First-principles data

Task: estimate the DFT-LDA result for orthorhombic Al$_3$Ga$_2$(0 1 0) surface in Immm (10.3 Å thick film) (remark: doubtful: it includes the strain energy of another functional's geometry).
Answer: surface energy 0.89 J/m²

Q: What does LDA (VWN) give for rock-salt scandium nitride(0 0 1) surface in Fm$\bar{3}$m (18.1 Å thick film) (remark: doubtful: it includes the strain energy of another functional's geometry)?
A: The surface energy is 1.55 J/m².

Q: What does r2SCAN meta-GGA give for the (010) surface of ZrMo2N3 in Cmc21 (22.5 Å film)?
A: The surface energy is 1.88 J/m².

Task: estimate the DFT-LDA result for orthorhombic PtIrGe$_2$(1 0 0) surface in Pmn2$_1$ (3.6 Å thick film).
Answer: surface energy 1.37 J/m²